DFT results

## Ba6Lu2W3O18 (R-3m), (0001) surface
r2SCAN results
surface formation energy: 0.5 J/m²

## barium zinc arsenide (Ba2ZnAs2) (Ibam, orthorhombic), (110) face
r2SCAN results
surface formation energy: 0.5 J/m²

## Na2AgAl3(P2S6)3 (C2), (001) surface
r2SCAN+rVV10 results
surface formation energy: 0.1 J/m²

## N2OTi6 (Pnnm, orthorhombic), (103) face
r2SCAN+rVV10 results
surface formation energy: 2.9 J/m²

## TaBe (Cmcm), (100) surface
r2SCAN results
surface formation energy: 3.0 J/m²

## Sr-Ga-Sn compound SrGaSn (P63/mmc, hexagonal), (10-14) face
PBEsol results
surface formation energy: 0.6 J/m²

## W-Pd compound WPd4 (R-3m, rhombohedral), (0001) face
r2SCAN+rVV10 results
surface formation energy: 1.7 J/m²

## zirconium nitride (Zr3N) (P6322, hexagonal), (21-31) face
r2SCAN results
surface formation energy: 2.1 J/m²

## Hf3Zn3N (Fd-3m), (100) surface
r2SCAN+rVV10 results
surface formation energy: 2.4 J/m²

## titanium niobium tin carbide (Ti3NbSn2C2) (P3m1, trigonal), (0001) face
r2SCAN+rVV10 results
surface formation energy: 2.1 J/m²

## CNTi6 (P-31c, trigonal), (11-23) face
PBEsol results
surface formation energy: 2.4 J/m²

## Ga16Mo7O48Se (Fmmm, orthorhombic), (111) face
r2SCAN results
surface formation energy: 0.9 J/m²

## Sr2SiS4 (P21), (011) surface
r2SCAN+rVV10 results
surface formation energy: 0.5 J/m²

## Ce-Cu-Zn compound Ce2Cu2Zn (C2/m, monoclinic), (22-1) face
r2SCAN results
surface formation energy: 1.1 J/m²

## Ho-Cr-Al compound HoCr4Al8 (I4/mmm, tetragonal), (100) face
r2SCAN results
surface formation energy: 1.5 J/m²

## thorium boride (ThB4) (P4/mbm, tetragonal), (111) face
r2SCAN results
surface formation energy: 2.2 J/m²

## bismuth tungsten oxide (Bi2WO6) (Aea2, orthorhombic), (110) face
r2SCAN results
surface formation energy: 0.6 J/m²

## Mg3MnTe4 (P-4m2), (100) surface
r2SCAN+rVV10 results
surface formation energy: 0.5 J/m²

## terbium thorium carbide (Tb3ThC2) (R-3m, rhombohedral), (01-15) face
vdW-DF3-opt2 results
surface formation energy: 1.1 J/m²

## Sr-Pd-In compound Sr2Pd2In (C2/c, monoclinic), (101) face
r2SCAN results
surface formation energy: 0.7 J/m²

## Cu2Ga2S3Te (C2, monoclinic), (20-1) face
r2SCAN results
surface formation energy: 0.4 J/m²

## palladium silver antimonide (Pd6Ag5Sb) (Pmmm, orthorhombic), (001) face
r2SCAN results
surface formation energy: 1.2 J/m²

## calcium magnesium palladium oxide (Ca7Mg4PdO12) (P3m1, trigonal), (21-31) face
r2SCAN results
surface formation energy: 1.0 J/m²

## silver cadmium aluminum telluride (AgCdAlTe3) (Cm, monoclinic), (112) face
r2SCAN results
surface formation energy: 0.3 J/m²

## titanium iridium nitride (Ti3IrN) (Imma, orthorhombic), (101) face
r2SCAN results
surface formation energy: 2.5 J/m²

## As2SSe2 (C2/m, monoclinic), (100) face
r2SCAN+rVV10 results
surface formation energy: 0.2 J/m²

## F5NaTe (Pnma, orthorhombic), (102) face
r2SCAN+rVV10 results
remark: perhaps lowered by a distortion
surface formation energy: 0.3 J/m²

## CuFNbO3 (P-1, triclinic), (101) face
r2SCAN+U results
surface formation energy: 0.7 J/m²

## niobium carbide (Nb2C) (Pnma, orthorhombic), (201) face
r2SCAN results
surface formation energy: 2.9 J/m²

## zinc hafnium nitride (ZnHfN2) (P3m1, trigonal), (11-20) face
r2SCAN results
surface formation energy: 1.7 J/m²

## titanium copper oxide (Ti3CuO) (Cmcm, orthorhombic), (131) face
PBEsol results
surface formation energy: 2.1 J/m²

## Ti3ON (R3c), (11-26) surface
r2SCAN results
surface formation energy: 2.2 J/m²